Task: estimate the HSE06 result for a S-on-O substitution in scheelite-type ZrSiO4 (1-in-16 replacement).
Answer: a-axis length 4.811 angstrom, length of lattice vector c 10.65 angstrom, mean separation between the doped site and its nearest neighbour (NN) 2.160 angstrom and relative change in volume per atom 5.119 %

Task: estimate the r2SCAN+rVV10 result for a Pb-on-Ga substitution in BaGaTaO5 (No. 15) (1-in-4 replacement).
Answer: total spin magnetic moment of the cell 1 μ_B and largest on-site spin moment 0.170 μ_B

Task: estimate the HSE06 result for a neutral Pd-site vacancy (site 1 of 4) in LaPd9In2 (No. 123) (24-atom simulation cell, with respect to the elemental phases) (remark: doubtful: it includes the strain energy of another functional's geometry).
Answer: ΔEf 1.34 eV

Task: estimate the r2SCAN+D3(BJ) result for a free-standing 2D crystal of TaWO4 (No. 8) (thickness of 2 layers).
Answer: WF 7.32 eV

Task: estimate the HSE06+D3 result for a free-standing 2D crystal of ZnPS3 (No. 148) (thickness of 2 layers).
Answer: theoretical smallest direct gap 3.747 eV

Q: What does r2SCAN give for a neutral Ca antisite on the Pd site (site 2 of 2) in CaYPd6 (No. 187) (24 atoms/cell)?
A: The avg. 1NN radial relaxation around the defect (+ outward, − inward) is 0.063 angstrom and the maximum change in position of a host atom is 0.223 angstrom.

Q: What does HSE06 give for LaZrSbO6 (No. 149)?
A: The a-axis length is 5.401 angstrom, the length of lattice vector c is 5.146 angstrom, the density is 5.720 g/cm³, the mean nearest-neighbor separation is 2.052 angstrom and the separation of the closest pair of atoms is 1.986 angstrom.

Q: What does r2SCAN give for La2PtAuGe4 (P-1) (remark: doubtful)?
A: The density of electronic states g(E) within roughly 0.4 eV on either side of the Fermi level is 0.314 states/eV per atom.